Calculated properties

With r2SCAN, we obtain for a (100)-oriented surface of InGaTe$_3$ (C2, monoclinic) (film thickness 19.1 Å) (remark: doubtful: the cell's symmetry or starting geometry may have kept it from a lower structure) an ionisation energy of 5.4 eV.